Calculated properties

Mg6YLa in R-3m, no. 166 / r2SCAN meta-GGA / elastic stiffness C11: 88.6 GPa / elastic stiffness C12: 20.3 GPa / elastic stiffness C13: 13.6 GPa / elastic stiffness C33: 90.2 GPa / elastic stiffness C44: 24.5 GPa / elastic stiffness C14: -11.9 GPa
BiSn2In in Fm-3m, no. 225 / r2SCAN+rVV10 (remark: elastically unstable) / elastic stiffness C11: 39.0 GPa / elastic stiffness C12: 56.9 GPa / elastic stiffness C44: 14.8 GPa
Au3AgRb2I8 in C2/c, no. 15 / r2SCAN+rVV10 / elastic stiffness C44: 9.2 GPa / elastic stiffness C55: 5.1 GPa / elastic stiffness C66: 10.3 GPa / elastic stiffness C15: 0.9 GPa / elastic stiffness C25: -1.3 GPa / elastic stiffness C35: -0.4 GPa
Zr2MoIn in P4/mmm / r2SCAN meta-GGA / elastic stiffness C11: 208 GPa / elastic stiffness C12: 90.6 GPa / elastic stiffness C13: 92.9 GPa / elastic stiffness C33: 150 GPa / elastic stiffness C44: 44.6 GPa / elastic stiffness C66: 56.6 GPa
ordered Mg3In0.5Ga0.5 in P4/mmm, no. 123 / r2SCAN meta-GGA / elastic stiffness C11: 72.1 GPa / elastic stiffness C12: 33.5 GPa / elastic stiffness C13: 32.2 GPa / elastic stiffness C33: 72.6 GPa / elastic stiffness C44: 25.2 GPa / elastic stiffness C66: 26.0 GPa
CaS3O10 in P2_1/c, no. 14 / r2SCAN meta-GGA / elastic stiffness C11: 61.4 GPa / elastic stiffness C12: 22.9 GPa / elastic stiffness C13: 10.1 GPa / elastic stiffness C22: 55.7 GPa / elastic stiffness C23: 22.3 GPa / elastic stiffness C33: 55.5 GPa
VTaO4 in C2/m, no. 12 / r2SCAN+U / elastic stiffness C44: 44.2 GPa / elastic stiffness C55: 47.8 GPa / elastic stiffness C66: 53.4 GPa / elastic stiffness C15: -3.2 GPa / elastic stiffness C25: -3.1 GPa / elastic stiffness C35: 7.7 GPa
Zr3NiPt2Ga2Al in Amm2 / r2SCAN meta-GGA / elastic stiffness C44: 82.2 GPa / elastic stiffness C55: 97.2 GPa / elastic stiffness C66: 95.1 GPa